Simulation summary

rutile O2Ti (P4_2/mnm), titanium vacancy defect (Vac_{Ti}), charge -1, spin 1/2, about C1 symmetry, nucleus: Ti with 6 O at 1.77 to 2.14 Å, 2.88 Å from the atom with the most spin
functional: HSE06 hybrid DFT
remark: this charge is never the stable one; the state is in doubt
smallest-magnitude principal value of the ⁴⁷Ti hyperfine tensor: 1.46 MHz
intermediate-magnitude principal value of the ⁴⁷Ti hyperfine tensor: 1.93 MHz
largest-magnitude principal value of the ⁴⁷Ti hyperfine tensor: 2.00 MHz
core-polarization contribution to the ⁴⁷Ti isotropic hyperfine coupling: -0.12 MHz